First-principles data

* formation of C* and OH* from CH* and O* on the Mo(110) facet: harmonic transition-state theory on r2SCAN+rVV10//rev-vdW-DF2 (remark: the same calculation in rev-vdW-DF2 missed its lab check on barriers) log10 of the forward rate constant in s⁻¹ (200 °C, per site at unit coverages) -8.6, log10 of the forward rate constant in s⁻¹ (300 °C, per site at unit coverages) -4.9, log10 of the forward rate constant in s⁻¹ (400 °C, per site at unit coverages) -2.2, log10 of the backward rate constant in s⁻¹ (300 °C, per site at unit coverages) 5.4
* loss of one F atom from adsorbed Al(CH3)ClF to the Al/Rh-terminated RhAl(110) surface, leaving Al(CH3)Cl* and F*: harmonic transition-state theory on RPBE//rev-vdW-DF2 log10 of the forward rate constant in s⁻¹ (200 °C) 6.7, log10 of the forward rate constant in s⁻¹ (300 °C) 7.9, log10 of the forward rate constant in s⁻¹ (400 °C) 8.7, log10 of the backward rate constant in s⁻¹ (300 °C, per site at unit coverages) 11.3, log10 of the reaction probability per collision from the gas (300 °C) -1.7
* dissociation of adsorbed Co(NO) into Co* and NO* on Co/Si-terminated CoSi(100): harmonic transition-state theory on optB88-vdW//rev-vdW-DF2 (remark: the same calculation in rev-vdW-DF2 missed its lab check on barriers; an earlier saddle may be higher) log10 of the forward rate constant in s⁻¹ (200 °C) 5.2, log10 of the forward rate constant in s⁻¹ (300 °C) 6.5, log10 of the forward rate constant in s⁻¹ (400 °C) 7.4, log10 of the backward rate constant in s⁻¹ (300 °C, per site at unit coverages) 10.7
* surface reaction CF3CO_ads → CF2CO_ads + F_ads on single-crystal Rh(211): harmonic transition-state theory on RPBE//rev-vdW-DF2 log10 of the forward rate constant in s⁻¹ (200 °C) -1.0, log10 of the forward rate constant in s⁻¹ (300 °C) 1.3, log10 of the forward rate constant in s⁻¹ (400 °C) 3.0, log10 of the backward rate constant in s⁻¹ (300 °C, per site at unit coverages) -1.4
* reaction Ir(acac)* + O* → Ir* + CH3C(O)2CHC(CH3)O* on Ir(111), acac: acetylacetonate: harmonic transition-state theory on RPBE//rev-vdW-DF2 (remark: the saddle is only one stage's, and another may be higher; DFT didn't follow the whole path) log10 of the forward rate constant in s⁻¹ (200 °C, per site at unit coverages) -3.4, log10 of the forward rate constant in s⁻¹ (300 °C, per site at unit coverages) -0.4, log10 of the forward rate constant in s⁻¹ (400 °C, per site at unit coverages) 1.7, log10 of the backward rate constant in s⁻¹ (300 °C, per site at unit coverages) 7.3
* surface step SiHI(ads) → SiI(ads) + H(ads) on CsCl-structured RuSi(110) with mixed Ru/Si termination: harmonic transition-state theory on optB88-vdW//rev-vdW-DF2 (remark: the same calculation in rev-vdW-DF2 missed its lab check on barriers) log10 of the forward rate constant in s⁻¹ (200 °C) 9.4, log10 of the forward rate constant in s⁻¹ (300 °C) 10.1, log10 of the forward rate constant in s⁻¹ (400 °C) 10.6, log10 of the backward rate constant in s⁻¹ (300 °C, per site at unit coverages) 10.3
* surface reaction RuHCl(CO)3_ads → RuCl(CO)3_ads + H_ads on single-crystal Ru(0001): harmonic transition-state theory on optB88-vdW//rev-vdW-DF2 (remark: the same calculation in rev-vdW-DF2 missed its lab check on barriers; a ligand is bound by another atom than usual) log10 of the forward rate constant in s⁻¹ (200 °C) 11.4, log10 of the forward rate constant in s⁻¹ (300 °C) 11.9, log10 of the forward rate constant in s⁻¹ (400 °C) 12.3
* elementary step SiFI2* + * → SiI2* + F* on NbSi2(10-12) with Si termination: harmonic transition-state theory on rev-vdW-DF2 (remark: this method missed its lab check on barriers) log10 of the forward rate constant in s⁻¹ (200 °C) 6.5, log10 of the forward rate constant in s⁻¹ (300 °C) 7.6, log10 of the forward rate constant in s⁻¹ (400 °C) 8.3
* the reaction CH3CHCH2* → CH3CCH2* + H* on Si-terminated tetragonal WSi2(112): harmonic transition-state theory on optB88-vdW//rev-vdW-DF2 (remark: the same calculation in rev-vdW-DF2 missed its lab check on barriers) log10 of the forward rate constant in s⁻¹ (200 °C) 0.6, log10 of the forward rate constant in s⁻¹ (300 °C) 2.8, log10 of the forward rate constant in s⁻¹ (400 °C) 4.4, log10 of the backward rate constant in s⁻¹ (300 °C, per site at unit coverages) 0.3, log10 of the reaction probability per collision from the gas (300 °C) -4.0
* CH3Cl(ads) → CH3(ads) + Cl(ads) on Ni-terminated δ-Ni2Si(100) (axes b < a < c): harmonic transition-state theory on r2SCAN+rVV10//rev-vdW-DF2 (remark: the same calculation in rev-vdW-DF2 missed its lab check on barriers) log10 of the forward rate constant in s⁻¹ (200 °C) 5.3, log10 of the forward rate constant in s⁻¹ (300 °C) 6.5, log10 of the forward rate constant in s⁻¹ (400 °C) 7.4, log10 of the backward rate constant in s⁻¹ (300 °C, per site at unit coverages) -3.8, log10 of the reaction probability per collision from the gas (300 °C) -1.1
* reaction AlH3(N(CH3)3)* → AlH3* + N(CH3)3* on Al/Ni-terminated NiAl(110) precovered with 3.2 CH2CHCH2 per nm², lateral cell area: 0.94 nm²: harmonic transition-state theory on rev-vdW-DF2 (remark: this method missed its lab check on clean surfaces' barriers; only an estimate, as no saddle converged; may be too fast, as any rise to the separated fragments isn't counted) log10 of the forward rate constant in s⁻¹ (200 °C) 9.1, log10 of the forward rate constant in s⁻¹ (300 °C) 9.9, log10 of the forward rate constant in s⁻¹ (400 °C) 10.5, log10 of the reaction probability per collision from the gas (300 °C, if the layer doesn't block it) 0.0
* reaction ScHCp2* + H* → ScCp2* + H2* on Al/Sc-terminated Al3Sc(111): harmonic transition-state theory on optB88-vdW//rev-vdW-DF2 (remark: the same calculation in rev-vdW-DF2 missed its lab check on barriers; only an estimate, as no saddle converged) log10 of the forward rate constant in s⁻¹ (200 °C, per site at unit coverages) -0.1, log10 of the forward rate constant in s⁻¹ (300 °C, per site at unit coverages) 2.2, log10 of the forward rate constant in s⁻¹ (400 °C, per site at unit coverages) 3.8, log10 of the backward rate constant in s⁻¹ (300 °C, per site at unit coverages) 6.6
* Ta(CH2)(CH3)2Cl2(ads) → Ta(CH3)2Cl2(ads) + CH2(ads) on Al3Ta(110) with Al termination: harmonic transition-state theory on rev-vdW-DF2 (remark: this method missed its lab check on barriers) log10 of the forward rate constant in s⁻¹ (200 °C) 7.6, log10 of the forward rate constant in s⁻¹ (300 °C) 8.4, log10 of the forward rate constant in s⁻¹ (400 °C) 8.9, log10 of the backward rate constant in s⁻¹ (300 °C, per site at unit coverages) 3.6
* the reaction Ti(C2H5)CpCl2* + H* → TiCpCl2* + C2H6* on Al-terminated Al3Ti(110): harmonic transition-state theory on rev-vdW-DF2 (remark: this method missed its lab check on barriers; a bond is so stretched that an adsorbate may be little more than its pieces; the barrier may be far too high, as the path may not begin at the reactant's lowest pose; the path may not begin at the reactant's pose) log10 of the forward rate constant in s⁻¹ (200 °C, per site at unit coverages) 2.7, log10 of the forward rate constant in s⁻¹ (300 °C, per site at unit coverages) 4.5, log10 of the forward rate constant in s⁻¹ (400 °C, per site at unit coverages) 5.8
* SiI2OC(CH3)(CHC(CH3)(O))* → SiIOC(CH3)(CHC(CH3)(O))* + I* on Si-terminated NiSi2(111): harmonic transition-state theory on rev-vdW-DF2 (remark: this method missed its lab check on barriers) log10 of the forward rate constant in s⁻¹ (200 °C) 7.4, log10 of the forward rate constant in s⁻¹ (300 °C) 8.3, log10 of the forward rate constant in s⁻¹ (400 °C) 9.0, log10 of the backward rate constant in s⁻¹ (300 °C, per site at unit coverages) 5.8
* splitting of CH2NH2* into CH2* + NH2* on the mixed nitrogen/titanium-terminated TiN(100) surface: harmonic transition-state theory on r2SCAN+rVV10//rev-vdW-DF2 (remark: the same calculation in rev-vdW-DF2 missed its lab check on barriers) log10 of the forward rate constant in s⁻¹ (200 °C) 0.1, log10 of the forward rate constant in s⁻¹ (300 °C) 2.5, log10 of the forward rate constant in s⁻¹ (400 °C) 4.3, log10 of the backward rate constant in s⁻¹ (300 °C, per site at unit coverages) 7.2
* H loss from CHNH* to give HCN* and H* on the N-terminated (10-11) facet of epsilon-TaN: harmonic transition-state theory on r2SCAN+rVV10//rev-vdW-DF2 (remark: the same calculation in rev-vdW-DF2 missed its lab check on barriers) log10 of the forward rate constant in s⁻¹ (200 °C) 1.6, log10 of the forward rate constant in s⁻¹ (300 °C) 3.6, log10 of the forward rate constant in s⁻¹ (400 °C) 5.0, log10 of the backward rate constant in s⁻¹ (300 °C, per site at unit coverages) -1.7
* reaction HCl* + O* → OH* + Cl* on Si-terminated CoSi2(111): harmonic transition-state theory on r2SCAN+rVV10//rev-vdW-DF2 (remark: the same calculation in rev-vdW-DF2 missed its lab check on barriers) log10 of the forward rate constant in s⁻¹ (200 °C, per site at unit coverages) 12.7, log10 of the forward rate constant in s⁻¹ (300 °C, per site at unit coverages) 12.7, log10 of the forward rate constant in s⁻¹ (400 °C, per site at unit coverages) 12.8, log10 of the backward rate constant in s⁻¹ (300 °C, per site at unit coverages) 0.2
* SiHF2(ads) → SiF2(ads) + H(ads) on Si-terminated C54-phase TiSi2(111): harmonic transition-state theory on rev-vdW-DF2 (remark: this method missed its lab check on barriers) log10 of the forward rate constant in s⁻¹ (200 °C) 10.0, log10 of the forward rate constant in s⁻¹ (300 °C) 10.4, log10 of the forward rate constant in s⁻¹ (400 °C) 10.6, log10 of the backward rate constant in s⁻¹ (300 °C, per site at unit coverages) 9.2
* the reaction C2H2* → CHC* + H* on Si-terminated PtSi(011) (axes b < a < c): harmonic transition-state theory on rev-vdW-DF2 (remark: this method missed its lab check on barriers) log10 of the forward rate constant in s⁻¹ (200 °C) -7.4, log10 of the forward rate constant in s⁻¹ (300 °C) -3.6, log10 of the forward rate constant in s⁻¹ (400 °C) -0.9, log10 of the backward rate constant in s⁻¹ (300 °C, per site at unit coverages) -0.1, log10 of the reaction probability per collision from the gas (300 °C) -1.0
* surface reaction Mo(HCl)(NH)Cl(ads) → Mo(NH)Cl(ads) + HCl(ads) on Mo/N-terminated β-Mo2N(001): harmonic transition-state theory on RPBE//rev-vdW-DF2 (remark: only an estimate, as no saddle converged) log10 of the forward rate constant in s⁻¹ (200 °C) 13.0, log10 of the forward rate constant in s⁻¹ (300 °C) 13.1, log10 of the forward rate constant in s⁻¹ (400 °C) 13.1, log10 of the backward rate constant in s⁻¹ (300 °C, per site at unit coverages) 12.9
* the reaction OCHNCHC(O)O* → CHNCHO* + CO2* on Cu(111): harmonic transition-state theory on r2SCAN+rVV10//rev-vdW-DF2 (remark: the same calculation in rev-vdW-DF2 missed its lab check on barriers) log10 of the forward rate constant in s⁻¹ (200 °C) 2.6, log10 of the forward rate constant in s⁻¹ (300 °C) 4.7, log10 of the forward rate constant in s⁻¹ (400 °C) 6.2, log10 of the backward rate constant in s⁻¹ (300 °C, per site at unit coverages) 8.0
* reaction Al(Cp)* → Al* + (Cp)* on Al-terminated γ-TiAl(110): harmonic transition-state theory on rev-vdW-DF2 (remark: this method missed its lab check on barriers) log10 of the forward rate constant in s⁻¹ (200 °C) 2.2, log10 of the forward rate constant in s⁻¹ (300 °C) 4.1, log10 of the forward rate constant in s⁻¹ (400 °C) 5.4, log10 of the backward rate constant in s⁻¹ (300 °C, per site at unit coverages) 11.0, log10 of the reaction probability per collision from the gas (300 °C) 0.0
* reaction Hf(N(CH3)2)2* + H* → Hf(N(CH3)2)* + HN(CH3)2* on Si-terminated HfSi(210) (axes b < c < a): harmonic transition-state theory on rev-vdW-DF2 (remark: this method missed its lab check on barriers; a lower minimum lies just before the saddle; no saddle was found on the path) log10 of the forward rate constant in s⁻¹ (200 °C, per site at unit coverages) -1.5, log10 of the forward rate constant in s⁻¹ (300 °C, per site at unit coverages) 1.2, log10 of the forward rate constant in s⁻¹ (400 °C, per site at unit coverages) 3.0
* reaction Al(CH3CH(CH2)CH3)2(CH2CHCH2)* → Al(CH3CH(CH2)CH3)2* + CH2CHCH2* on Al/Co-terminated CoAl(110): harmonic transition-state theory on r2SCAN+rVV10//rev-vdW-DF2 (remark: the same calculation in rev-vdW-DF2 missed its lab check on barriers; a bond is so stretched that an adsorbate may be little more than its pieces; the program warned about an electronic state; no saddle, as the path falls straight to the products; the slab's lower magnetic state isn't used) log10 of the forward rate constant in s⁻¹ (200 °C) 12.4, log10 of the forward rate constant in s⁻¹ (300 °C) 12.5, log10 of the forward rate constant in s⁻¹ (400 °C) 12.6